Calculated properties

Within DFT-r2SCAN, Sr2Rh5B4 in Fmmm is found to have a magnetic moment of 0.0 Bohr magnetons per atom.
Within r²SCAN, averaged at 300 K, over all directions, Bi2TiO5 in Cmc21 is found to have an average effective mass of holes of 2.15 m_e.